DFT results

hydroxyl-terminated α-Al2O3(0001) (15.3 μ-OH/nm²), band of the O-H stretch of OH bonded to two Al (3 modes per cell) at the reacting site after the step O-H* + HfI4 → O-HfI3* + HI, lateral cell size 1.4 nm²
functional: GGA-PBEsol
remark: not checked against measurements; the product may have lower forms
infrared intensity (per cell, field normal to the surface): 98 km/mol

CH3O adsorbate on Ru(0001) predosed with 1.3 dmpd per square nanometre, 1.59 nm² cell, dmpd: 2,4-dimethylpentadienyl
functional: r2SCAN+rVV10//rev-vdW-DF2
remark: the same calculation in rev-vdW-DF2 missed its lab check on clean surfaces; the clean surface's cell may differ in width
change in adsorption energy from the clean surface (positive if weaker): 0.14 eV

InGaZnO4 (R3m) containing 1.4×10²¹ cm⁻³ of Se_Ga defects (11.1% of Ga sites), crystalline, Ga and Zn in distinct layers, ordered neutral dopants, lattice constants fixed at pristine r2SCAN values, dopant site symmetry m, SOC neglected
functional: r²SCAN
remark: not checked against measurements; another form is close in energy, and other methods may prefer it
share of the conduction band edge on Se: 3.2 %
spin splitting of the conduction band edge (minority minus majority): 0.026 eV

a single Ni adatom at a B step (with a triangular microfacet) of Al(111)
functional: transition-state theory on RPBE with r2SCAN+rVV10's prefactor
remark: the same calculation in r2SCAN+rVV10 missed its lab check on barriers; the adatom is metastable, as it's lower once it enters or rearranges the surface
rate per path of hopping on the terrace (25 °C): 2e+10 s⁻¹
rate per path of hopping on the terrace (100 °C): 5.7e+10 s⁻¹

SiCl4(a) → SiCl3(a) + Cl(a) on Si-terminated t-WSi2(112) predosed to a coverage of 7.2 N atoms/nm², simulation cell of 1.24 nm² in the surface plane
functional: rev-vdW-DF2
remark: this method missed its lab check on clean surfaces' barriers; the surface itself rearranges; the barrier may be too high, as the path starts above the reactants' lowest state; the saddle has no imaginary mode on a rigid slab; the layer rearranges into a higher form than its reference, and a lower one may exist
activation barrier from the adsorbed reactant: 1.35 eV
reverse activation barrier from the separately adsorbed products: 2.58 eV

indium gallium oxide (amorphous, 3 In per 1 Ga), In atom (bonded to 5 O; 3.77 Å from the defect) at interstitial H (charge +1; as a hydroxyl; nearest metals In at 2.4 Å, In at 2.6 Å, Ga at 2.8 Å, In at 2.8 Å and In at 3.0 Å)
functional: LAK on r2SCAN geometries
remark: such values missed their lab check, which had only other elements; a learned potential made the glass; includes a lasting rearrangement of the glass
quadrupole coupling C_Q of ¹¹⁵In: 220 MHz

alpha-quartz SiO2 in P3_221, (Mg_Si + Mg_Si) complex, charge -1, spin 1/2, about C1 symmetry, nucleus: Mg with 4 O at 1.83 to 2.25 Å, part of the defect, 2.25 Å from the atom with the most spin
functional: DD-PBE0 on HSE06 geometries
quadrupole coupling eQVzz/h of ²⁵Mg: 19.3 MHz
net spin on the atom (in its Voronoi cell): -0.003 electrons

gas-phase reaction [Ga(SiH3)3]2 → 2 Ga(SiH3)3
functional: a collision-limit estimate on r2SCAN-D4//PBE0-D3(BJ)
remark: not checked against measurements
log10 of an upper bound on the high-pressure rate constant in s⁻¹ (200 °C): 7.6
log10 of an upper bound on the high-pressure rate constant in s⁻¹ (300 °C): 9.6
log10 of an upper bound on the high-pressure rate constant in s⁻¹ (400 °C): 11.1